Simulation summary

monoclinic HfO$_{2}$, defect pair of a zirconium atom occupying a hafnium lattice site and a sulfur atom occupying an oxygen lattice site (Zr$_{\mathrm{Hf}}$–S$_{\mathrm{O}}$), charge +1, spin 1/2, on the O site with 3 Hf at a mean 2.08 Å, about C1 symmetry, nucleus: O with 1 Zr at 2.06 Å and 2 Hf at 2.10 to 2.15 Å, 3.0 Å from the atom with the most spin by DFT-HSE06 (remark: this charge is never the stable one) -> spin-up minus spin-down p occupation in the atom's PAW sphere 0.018 electrons